Crystal	Theory	Remark	0 K bond dissociation energy [eV]
gas-phase bond fission of HfOBr yielding HfO + Br	B2GP-PLYP-D3(BJ)//ωB97X-D3(BJ)	not checked against measurements	3.65